Simulation summary

We ran PET-OMat-S (machine-learned potential) on ZnNiHfMg (No. 216) and found that its bulk modulus is 105 GPa.
When Mo3Ta4 (No. 139) is calculated with EAM (force field), the bulk modulus is 213 GPa.
When PbCdLi2O4 (No. 121) is calculated with PBEsol, the bulk modulus is 59 GPa.
We ran PBEsol on K2Fr2OBrCl (No. 107) and found that its bulk modulus is 13 GPa.
We ran PET-MAD-S 1.6 (machine-learned potential) on GaAgZnTe3 (No. 8) and found that its bulk modulus is 45 GPa.
We ran MACE-MPA-0 (machine-learned potential) on CdSrOSe (No. 186) and found that its bulk modulus is 47 GPa.
We ran PET-OMat-S (machine-learned potential) on In5N2P2Sb (No. 160) and found that its bulk modulus is 60 GPa.
We ran PET-MAD-S 1.6 (machine-learned potential) on WSnK2O6 (No. 225) and found that its bulk modulus is 172 GPa.
When Au2SrP (No. 119) is calculated with PET-OMat-S (machine-learned potential), the bulk modulus is 68 GPa.
When NbMoN (P4/nmm) is calculated with PBEsol, the bulk modulus is 312 GPa.
When NbCo5 (Cmmm) is calculated with PBEsol, the bulk modulus is 236 GPa.
We ran PET-OMat-S (machine-learned potential) on Cu2PtCa (No. 160) and found that its bulk modulus is 59 GPa.